Computed values

r²SCAN+rVV10 predicts that ScCr5Te9 (space group P-3) has an atomic volume of 26 Å3/atom.